glassy As14Se52Te34 by r2SCAN+rVV10 -> per-atom formation energy 0.050 eV atom⁻¹
half-Heusler TiNiSb by r2SCAN + spin-orbit coupling -> magnetocrystalline anisotropy coefficient -0.12 MJ/m³, E_MAE -0.038 meV per magnetic atom